Computed values

crystal	space group	system	method	remark	change in rigid work of separation per Mn atom relative to the pure crystal [eV]	peak cohesive stress in unrelaxed cleavage, approximated by the stress at r2SCAN's peak-stress opening [GPa]	relative change in peak traction compared with the pure crystal, estimated at the r2SCAN peak opening [%]
MoSi₂	No. 139	cleavage along a (001) plane doped with Mn at Mo sites, C11b structure, 2.44 Mn per nm² or 1 per 4 primitive cells of the plane, charge-neutral cell, cleaved between atomic planes 1.33 Å apart, Si-terminated on both sides	r2SCAN+rVV10 on r2SCAN geometries	not checked against measurements	-0.56	35.2	-3.3